Simulation summary

Formula	Space group	Method	Result
PbAlBrCl4	C2/m	r²SCAN+rVV10	electric field gradient Vzz at Pb 25.0 ×10²¹ V/m²; η of the EFG at Pb 0.70; electric field gradient Vzz at Al -0.76 ×10²¹ V/m²; η of the EFG at Al 0.38; modulus of the aluminum nuclear quadrupole coupling e²Qq/h 2.71 MHz; Al NQR frequency ν_NQR (highest line) 0.791 MHz
Ba5Ge2Si	I4/mcm	DFT-r2SCAN	electric field gradient Vzz at Ge 8.98 ×10²¹ V/m²; η of the EFG at Ge 0.12; modulus of the germanium nuclear quadrupole coupling e²Qq/h 42.5 MHz; Ge NQR frequency ν_NQR (highest line) 7.08 MHz; electric field gradient Vzz at Si 0.52 ×10²¹ V/m²; η of the EFG at Si 0.00
Ru5Al6Ge	Immm	DFT-r2SCAN	electric field gradient Vzz at Ge 7.50 ×10²¹ V/m²; η of the EFG at Ge 0.16; modulus of the germanium nuclear quadrupole coupling e²Qq/h 35.5 MHz; Ge NQR frequency ν_NQR (highest line) 5.91 MHz
AgGa2Al6	C2/c	DFT-r2SCAN	electric field gradient Vzz at Ag -3.49 ×10²¹ V/m²; η of the EFG at Ag 0.89; electric field gradient Vzz at Ga 3.11 ×10²¹ V/m²; η of the EFG at Ga 0.43; modulus of the gallium nuclear quadrupole coupling e²Qq/h 12.9 MHz; Ga NQR frequency ν_NQR (highest line) 6.63 MHz
La2Mn2Co15	R-3m	DFT-r2SCAN	electric field gradient Vzz at La 8.69 ×10²¹ V/m²; η of the EFG at La 0.00; modulus of the lanthanum nuclear quadrupole coupling e²Qq/h 43.3 MHz; La NQR frequency ν_NQR (highest line) 9.27 MHz; electric field gradient Vzz at Mn 4.82 ×10²¹ V/m²; η of the EFG at Mn 0.00
Tl2HfO3	P21/m	r²SCAN+rVV10	electric field gradient Vzz at Hf 23.7 ×10²¹ V/m²; η of the EFG at Hf 0.06; modulus of the hafnium nuclear quadrupole coupling e²Qq/h 1929 MHz; Hf NQR frequency ν_NQR (highest line) 413 MHz
U5O12Cl	Pmma	r²SCAN+U	electric field gradient Vzz at Cl 5.43 ×10²¹ V/m²; η of the EFG at Cl 0.85; modulus of the chlorine nuclear quadrupole coupling e²Qq/h 10.7 MHz; Cl NQR frequency ν_NQR (highest line) 5.97 MHz
Cu2MgSn3S8	R-3m	DFT-r2SCAN	electric field gradient Vzz at Cu 0.47 ×10²¹ V/m²; η of the EFG at Cu 0.00; modulus of the copper nuclear quadrupole coupling e²Qq/h 2.52 MHz; Cu NQR frequency ν_NQR (highest line) 1.26 MHz; electric field gradient Vzz at Mg 0.011 ×10²¹ V/m²; η of the EFG at Mg 0.00
FrRbNaSb	P-3m1	r²SCAN+rVV10	electric field gradient Vzz at Fr -1.26 ×10²¹ V/m²; η of the EFG at Fr 0.00; electric field gradient Vzz at Rb -1.40 ×10²¹ V/m²; η of the EFG at Rb 0.00; modulus of the rubidium nuclear quadrupole coupling e²Qq/h 4.53 MHz; Rb NQR frequency ν_NQR (highest line) 2.27 MHz
ScPd2In2	R-3m	DFT-r2SCAN	electric field gradient Vzz at Sc 2.76 ×10²¹ V/m²; η of the EFG at Sc 0.00; modulus of the scandium nuclear quadrupole coupling e²Qq/h 14.7 MHz; Sc NQR frequency ν_NQR (highest line) 3.14 MHz; electric field gradient Vzz at Pd -2.33 ×10²¹ V/m²; η of the EFG at Pd 0.00
V3AuC2	P6_3/mmc	DFT-r2SCAN	electric field gradient Vzz at C 0.44 ×10²¹ V/m²; η of the EFG at C 0.00
BaMgPt2Sn	I-4m2	DFT-r2SCAN	electric field gradient Vzz at Ba 10.1 ×10²¹ V/m²; η of the EFG at Ba 0.00; modulus of the barium nuclear quadrupole coupling e²Qq/h 57.5 MHz; Ba NQR frequency ν_NQR (highest line) 28.8 MHz; electric field gradient Vzz at Mg 0.69 ×10²¹ V/m²; η of the EFG at Mg 0.00
Ti4AgC3	P6_3/mmc	DFT-r2SCAN	electric field gradient Vzz at Ag -8.96 ×10²¹ V/m²; η of the EFG at Ag 0.00
Mg6In5Bi	Immm	DFT-r2SCAN	electric field gradient Vzz at Bi -23.5 ×10²¹ V/m²; η of the EFG at Bi 0.24; modulus of the bismuth nuclear quadrupole coupling e²Qq/h 240 MHz; Bi NQR frequency ν_NQR (highest line) 39.8 MHz
Tl4ZnBr6	P4/mnc	r²SCAN+rVV10	electric field gradient Vzz at Tl 5.89 ×10²¹ V/m²; η of the EFG at Tl 0.56; electric field gradient Vzz at Zn -6.72 ×10²¹ V/m²; η of the EFG at Zn 0.00; modulus of the zinc nuclear quadrupole coupling e²Qq/h 19.8 MHz; Zn NQR frequency ν_NQR (highest line) 5.94 MHz
NaSbO3	Fd-3m	DFT-r2SCAN	electric field gradient Vzz at Na 2.73 ×10²¹ V/m²; η of the EFG at Na 0.00; modulus of the sodium nuclear quadrupole coupling e²Qq/h 6.86 MHz; Na NQR frequency ν_NQR (highest line) 3.43 MHz; electric field gradient Vzz at Sb 0.83 ×10²¹ V/m²; η of the EFG at Sb 0.00
Ag2Al	P21/m	DFT-r2SCAN	electric field gradient Vzz at Al -0.85 ×10²¹ V/m²; η of the EFG at Al 0.55; modulus of the aluminum nuclear quadrupole coupling e²Qq/h 3.00 MHz; Al NQR frequency ν_NQR (highest line) 0.855 MHz
LaAgO2	P63/mmc	DFT-r2SCAN	electric field gradient Vzz at O 7.11 ×10²¹ V/m²; η of the EFG at O 0.00; modulus of the oxygen nuclear quadrupole coupling e²Qq/h 4.40 MHz; O NQR frequency ν_NQR (highest line) 1.32 MHz
RhZn2Ge	P6_3/mmc	DFT-r2SCAN	electric field gradient Vzz at Rh -2.79 ×10²¹ V/m²; η of the EFG at Rh 0.00; electric field gradient Vzz at Zn -2.35 ×10²¹ V/m²; η of the EFG at Zn 0.00; modulus of the zinc nuclear quadrupole coupling e²Qq/h 6.93 MHz; Zn NQR frequency ν_NQR (highest line) 2.08 MHz
Eu(OH)Br	C2/m	DFT-r2SCAN	electric field gradient Vzz at Br 2.53 ×10²¹ V/m²; η of the EFG at Br 0.09; modulus of the bromine nuclear quadrupole coupling e²Qq/h 18.9 MHz; Br NQR frequency ν_NQR (highest line) 9.44 MHz
La4AgGeO	Cmcm	DFT-r2SCAN	electric field gradient Vzz at Ag 15.1 ×10²¹ V/m²; η of the EFG at Ag 0.02; electric field gradient Vzz at Ge -6.77 ×10²¹ V/m²; η of the EFG at Ge 0.01; modulus of the germanium nuclear quadrupole coupling e²Qq/h 32.1 MHz; Ge NQR frequency ν_NQR (highest line) 5.35 MHz
Co(H2PO2)Cl·H2O	Pbca	r²SCAN+U+rVV10	electric field gradient Vzz at Co 9.42 ×10²¹ V/m²; η of the EFG at Co 0.34; modulus of the cobalt nuclear quadrupole coupling e²Qq/h 95.6 MHz; Co NQR frequency ν_NQR (highest line) 20.3 MHz; electric field gradient Vzz at P -3.16 ×10²¹ V/m²; η of the EFG at P 0.92
Sc6As3P2S	C2/m	DFT-r2SCAN	electric field gradient Vzz at P -0.23 ×10²¹ V/m²; η of the EFG at P 0.53; electric field gradient Vzz at S -0.70 ×10²¹ V/m²; η of the EFG at S 0.81; modulus of the sulfur nuclear quadrupole coupling e²Qq/h 1.18 MHz; S NQR frequency ν_NQR (highest line) 0.652 MHz
Y6ZnAl5	Cmmm	DFT-r2SCAN	electric field gradient Vzz at Zn 0.19 ×10²¹ V/m²; η of the EFG at Zn 0.27; modulus of the zinc nuclear quadrupole coupling e²Qq/h 0.575 MHz; Zn NQR frequency ν_NQR (highest line) 0.170 MHz